## MgNiTe2 (P-3m1), (11-21) surface
r2SCAN results
surface energy: 0.46 J m⁻²